Formula, Space group, System, Functional, Result
Sr3Au2Al7, R-3m, -, rMS-RPBEl, DOS within ~0.4 eV of E_F 0.394 states/eV per atom
monoclinic Y4RuIr, C2/c, "substitutional Au impurity at the Ir site (AuIr), 1 of 4 replaced", MS0, DOS within ~0.4 eV of E_F 0.838 states/eV per atom
triclinic In5GaP2Sb4, P1, -, r²SCAN-L, DOS within ~0.4 eV of E_F 0.055 states/eV per atom
ScNbGe, I4/mmm, "neutral Sc vacancy, 30-atom cell", HSE, DOS within ~0.4 eV of E_F 0.629 states/eV per atom
monoclinic NbMoS2Se2, Pm, "substitutional P impurity at the Se site (PSe) (site 4 of 4), 1 of 8 replaced", r²SCAN, DOS within ~0.4 eV of E_F 0.350 states/eV per atom
A15 Nb3Te, -, "substitutional Re impurity at the Nb site (ReNb), 1 of 24 replaced", optB86b-vdW, DOS within ~0.4 eV of E_F 0.565 states/eV per atom
tetragonal HfCrPt6, P4/mmm, "substitutional Y impurity at the Hf site (YHf), 1 of 4 replaced", AM05+SOC, DOS within ~0.4 eV of E_F 0.877 states/eV per atom; net spin magnetization integrated over the cell 10.91 μ_B; maximum site-projected spin moment 2.891 μ_B; maximum absolute local orbital moment 0.145 μ_B
Nb6RhAu, Pm-3, -, HISS, DOS within ~0.4 eV of E_F 0.729 states/eV per atom
hexagonal ScIr6Si4, P-6m2, "neutral vacant Ir site (VIr) (11-fold site), supercell of 33 atoms", HSE, DOS within ~0.4 eV of E_F 0.229 states/eV per atom
orthorhombic Sr2Au4AgGa3, C222, -, GGA-PBEsol, DOS within ~0.4 eV of E_F 0.424 states/eV per atom
CrCuAl, P4/nmm, -, r²SCAN, DOS within ~0.4 eV of E_F 0.412 states/eV per atom
tetragonal FeGa5, I4/mcm, "substitutional Si impurity at the Ga site (SiGa) (2-fold site), 1 of 20 replaced", HSE, DOS within ~0.4 eV of E_F 0.288 states/eV per atom; DOS spin polarization near E_F -26.98 %; maximum site-projected spin moment 2.623 μ_B
monoclinic Hf4NbC2N3, Cm, "neutral vacant Hf site (VHf) (site 4 of 4), supercell of 30 atoms", HSE, DOS within ~0.4 eV of E_F 0.199 states/eV per atom
hexagonal TiAl2, P63/mmc, "substitutional Mn impurity at the Ti site (MnTi), 1 of 12 replaced", rev-vdW-DF2, DOS within ~0.4 eV of E_F 0.505 states/eV per atom; DOS spin polarization near E_F 0.40 %; net spin magnetization integrated over the cell 2.214 μ_B; maximum site-projected spin moment 3.039 μ_B
tetragonal Sr2AgCu3P4, P-4m2, "neutral Ag-on-P antisite defect (AgP) (site 1 of 3), supercell of 30 atoms", TASK, DOS within ~0.4 eV of E_F 0.291 states/eV per atom
trigonal ZrTi4NbN6, P3m1, "neutral vacant Nb site (VNb), supercell of 48 atoms", r²SCAN, DOS within ~0.4 eV of E_F 0.382 states/eV per atom
G-phase MnAl12, -, "substitutional Sn impurity at the Al site (SnAl), 1 of 24 replaced", DFT-LDA, DOS within ~0.4 eV of E_F 0.314 states/eV per atom
tetragonal MgVRu2, P4/mmm, "neutral vacant vanadium site (Va_V), supercell of 32 atoms", r²SCAN+rVV10, DOS within ~0.4 eV of E_F 0.791 states/eV per atom
tetragonal yttrium tetraboride, P4/mbm, "substitutional Mo impurity at the Y site (MoY), 1 of 8 replaced", GGA-PBEsol, DOS within ~0.4 eV of E_F 0.164 states/eV per atom
Mg3YRhNi7, R3m, -, HSE, DOS within ~0.4 eV of E_F 0.608 states/eV per atom
orthorhombic PdPtCuAl, Fmmm, -, DFT-LDA, DOS within ~0.4 eV of E_F 0.244 states/eV per atom
tetragonal Ti2Mo2Rh, I4/mmm, -, r²SCAN, DOS within ~0.4 eV of E_F 0.485 states/eV per atom
A15 Mo3Pt, Pm-3n, "substitutional vanadium impurity at the Mo site, 1 of 24 replaced", rMS-RPBEl, DOS within ~0.4 eV of E_F 0.990 states/eV per atom
Ti3W, Cmcm, -, r²SCAN+rVV10, DOS within ~0.4 eV of E_F 1.410 states/eV per atom